Calculated properties

The Sc–Y complex (Sc_Hf–Y_Hf) in ordered Hf0.5Zr0.5O2 (Pc) (an ordered alloy, in its lowest form at each charge) was studied in hybrid DFT (HSE06) (remark: the pair may not be bound; not checked against measurements), where its relaxation volume in charge state -2 with the Fermi level at the valence band maximum equals 8.3 Å3, its ΔV_rel (q = -2, EF = EC) equals 4.8 Å3, its slope of defect formation energy vs. (001) biaxial tensile strain, charge state -2, Fermi level at VBM equals -130 meV/% and its strain coefficient of the formation energy for uniaxial stress along [100], tension positive, charge state q = -2, EF = VBM equals 10 meV/%.
Si on Al's site next to a vacancy of As in zinc-blende AlAs (F-43m) (in its lowest form at each charge) was studied in hybrid DFT (HSE06) (remark: not checked against measurements), where its relaxation volume in charge state 0 equals -24.0 Å3, its rate of change of formation energy with (001) in-plane biaxial tensile strain at charge 0 equals 119 meV/%, its strain sensitivity of the defect formation energy under [110] uniaxial tensile stress, signed minimum over orientations (q = 0) equals -2 meV/% and its strain derivative of the defect formation energy for uniaxial stress along [110] (tensile strain positive), charge state 0, maximum over defect orientations equals 118 meV/%.
Within DFT (r2SCAN), the F–Ge complex (F_O–Ge_La) in hexagonal La2O3 (P-3m1) (in its lowest form at each charge) (remark: not checked against measurements) is found to have a relaxation volume in charge state +2 with the Fermi level at the valence band maximum of 1.3 Å3, a ΔV_rel (q = +2, EF = EC) of 1.9 Å3, a slope of defect formation energy vs. (001) biaxial tensile strain, charge state +2, Fermi level at VBM of 238 meV/%, a rate of change of the formation energy with uniaxial-stress tensile strain along [100], q = +2, Fermi energy at the valence band edge, lowest value over orientations of 17 meV/% and a strain coefficient of the formation energy (tension positive) for uniaxial loading along [100] with free lateral relaxation, most positive over orientations, charge +2, Fermi level at EV of 60 meV/%.
Mn on Ga's site next to interstitial Be in wurtzite GaN (P63mc) (in its lowest form at each charge) was studied in DFT (r2SCAN) (remark: not checked against measurements), where its relaxation volume in charge state +2 with the Fermi level at the valence band maximum equals 8.9 Å3, its ΔV_rel (q = +2, EF = EC) equals 20.4 Å3, its slope of defect formation energy vs. (001) biaxial tensile strain, charge state +2, Fermi level at VBM equals -232 meV/%, its rate of change of the formation energy with uniaxial-stress tensile strain along [100], q = +2, Fermi energy at the valence band edge, lowest value over orientations equals -80 meV/% and its strain coefficient of the formation energy (tension positive) for uniaxial loading along [100] with free lateral relaxation, most positive over orientations, charge +2, Fermi level at EV equals -78 meV/%.